DFT results

HSE06 predicts that hexagonal tin vanadium sulfide (SnV3S6) (P6322) has a sizes of the largest moments within atomic spheres (V) of 1.24 μB.